Simulation summary

With PBEsol on r2SCAN geometries, we obtain for Zr on Ti's site in amorphous TiSi (mean over sites) (remark: not checked against measurements; a learned potential made the glass; sites were chosen for an easy hop of the host's atom) a binding energy to a neighboring Ti vacancy (positive = attractive) of 0.20 eV, a migration barrier into a neighboring Ti vacancy of 1.04 eV and a vacancy-mechanism activation energy referenced to Ti self-diffusion, ΔEm − Eb with Eb positive for attraction of -0.14 eV.
Calculations on Ag substituting for Ti in amorphous TiB2 (avg. over sites) with RPBE on r2SCAN geometries (remark: not checked against measurements; a learned potential made the glass; some hops differ from the host atom's; sites were chosen for an easy hop of the host's atom) yield a binding energy to a neighboring Ti vacancy (positive = attractive) of 0.17 eV and a vacancy-mechanism activation energy referenced to Ti self-diffusion, ΔEm − Eb with Eb positive for attraction of -1.21 eV.
Calculations on Ag substituting for Ti in amorphous Ru50Ti50 (avg. over sites) with PBEsol on r2SCAN geometries (remark: not checked against measurements; a learned potential made the glass; only 1 site gave a value; sites were chosen for an easy hop of the host's atom) yield a binding energy to a neighboring Ti vacancy (positive = attractive) of 0.11 eV and a migration barrier into a neighboring Ti vacancy of 0.72 eV.